Simulation summary

Crystal, Symmetry, Functional, Result
PaCuRbSe3, Cmcm, r2SCAN+rVV10, electron effective mass m* 6.00 mₑ
ZnRhFeTa, F-43m, DFT (r2SCAN), Ta 5d PDOS per atom integrated over occupied states 4.1; occupied Ta 5d band centre relative to E_F -2.83 eV; Fe 3d PDOS per atom integrated over occupied states 6.9; occupied Fe 3d band centre relative to E_F -1.87 eV; Rh 4d PDOS per atom integrated over occupied states 8.3; occupied Rh 4d band centre relative to E_F -3.31 eV
Al4Ag2LaSi, P4/nmm, DFT (r2SCAN), E_f -0.34 eV per atom
ZnPt2Mg2Si, Ibam, DFT (r2SCAN), nearest-neighbour bond length d(Pt–Si) 2.37 angstrom; closest Zn–Zn contact distance 2.62 angstrom; nearest-neighbour bond length d(Mg–Pt) 2.80 angstrom